Calculated properties

compound, space group, functional, calculated Eg [eV]
ordered Zn0.2Hg0.8Se0.4Te0.6, Cm, PBE0, 0.5